DFT results

We ran r²SCAN on intermetallic Pt$_8$Sn [I4/mmm] and found that its formation energy from the elements is -0.17 eV atom⁻¹. When potassium cadmium palladium fluoride (K$_2$CdPdF$_6$) [Fm$\bar{3}$m] is calculated with r²SCAN, the formation energy from the elements is -2.38 eV atom⁻¹. When AgPd4Se8 [F-43m] is calculated with r²SCAN, the formation energy from the elements is -0.27 eV atom⁻¹. When GeRhTe$_4$ [C2/m] is calculated with r2SCAN+rVV10, the formation energy from the elements is -0.24 eV atom⁻¹. When CuMoO4 [Cmcm] is calculated with r²SCAN, the formation energy from the elements is -1.60 eV atom⁻¹. Experimentally, CuMoO4 (P-1) has a formation enthalpy of -225 kcal/mol, or -1.63 eV/atom (298 K). When calcium lanthanum yttrium telluride (CaLa$_2$YTe$_4$) [P2/m] is calculated with r2SCAN+rVV10, the formation energy from the elements is -1.77 eV atom⁻¹. We ran r²SCAN on As$_2$CrLa$_2$O$_2$Pd [P$\bar{4}$m2] and found that its formation energy from the elements is -2.08 eV atom⁻¹. We ran r²SCAN on CdCeNa2O4 [P2/m] and found that its formation energy from the elements is -2.30 eV atom⁻¹. When intermetallic Ca$_8$PdAu$_5$ [I$\bar{4}$] is calculated with r²SCAN, the formation energy from the elements is -0.72 eV atom⁻¹. We ran r2SCAN+rVV10 on rubidium sodium thallium phosphide (Rb$_2$NaTlP$_2$) [Ibam] and found that its formation energy from the elements is -0.42 eV atom⁻¹. When LaO$_2$Os$_2$P$_2$Tb [P4mm] is calculated with r²SCAN, the formation energy from the elements is -2.08 eV atom⁻¹. We ran r2SCAN+rVV10 on AsClSe [P3m1] and found that its formation energy from the elements is -0.45 eV atom⁻¹. We ran r²SCAN on strontium palladium copper silicide (Sr$_2$Pd$_3$CuSi$_2$) [P3m1] and found that its formation energy from the elements is -0.64 eV atom⁻¹. When intermetallic Mg$_3$FePt$_4$ [P4/mmm] is calculated with r²SCAN, the formation energy from the elements is -0.75 eV atom⁻¹. When KFeTiS3 [Cmcm] is calculated with r²SCAN, the formation energy from the elements is -1.31 eV atom⁻¹. We ran r2SCAN+U on BaMn$_2$O$_{14}$Si$_4$Sr$_2$ [C2] and found that its formation energy from the elements is -3.05 eV atom⁻¹. When Zr6TiSb2 [P-62m] is calculated with r²SCAN, the formation energy from the elements is -0.49 eV atom⁻¹. When intermetallic Ni$_{13}$Pt$_3$ [Amm2] is calculated with r²SCAN, the formation energy from the elements is -0.04 eV atom⁻¹. When intermetallic HfPd$_8$ [I4/mmm] is calculated with r²SCAN, the formation energy from the elements is -0.45 eV atom⁻¹. When Dy3WO6(BO3) [P63] is calculated with r²SCAN, the formation energy from the elements is -3.36 eV atom⁻¹. We ran r²SCAN on intermetallic WPt$_3$ [I4/mmm] and found that its formation energy from the elements is -0.25 eV atom⁻¹. When barium scandium oxide (Ba$_2$Sc$_2$O$_5$) [C2/c] is calculated with r²SCAN, the formation energy from the elements is -3.30 eV atom⁻¹. When TiNb3Fe8 [R3m] is calculated with r²SCAN, the formation energy from the elements is -0.06 eV atom⁻¹. When H$_8$IN$_4$P [P4/nbm] is calculated with r2SCAN+rVV10, the formation energy from the elements is -0.46 eV atom⁻¹. We ran r²SCAN on intermetallic NbMo [Imma] and found that its formation energy from the elements is -0.12 eV atom⁻¹. We ran r²SCAN on intermetallic Ba$_3$Pt$_2$Sn$_4$ [C2/m] and found that its formation energy from the elements is -0.83 eV atom⁻¹. We ran r²SCAN on intermetallic DyPtIn [P$\bar{6}$2m] and found that its formation energy from the elements is -1.15 eV atom⁻¹. We ran r²SCAN on W2AlB2 [P4/mbm] and found that its formation energy from the elements is -0.34 eV atom⁻¹. We ran r²SCAN on intermetallic Ca$_3$Pd$_2$Ag$_3$ [P$\bar{6}$2m] and found that its formation energy from the elements is -0.46 eV atom⁻¹. When As$_2$PZr$_3$ [Immm] is calculated with r²SCAN, the formation energy from the elements is -1.36 eV atom⁻¹. When intermetallic NbRuRhPd [Pmmm] is calculated with r²SCAN, the formation energy from the elements is -0.35 eV atom⁻¹. We ran r2SCAN+rVV10 on mercury cadmium chloride (HgCd$_4$Cl$_8$) [C2/m] and found that its formation energy from the elements is -1.28 eV atom⁻¹.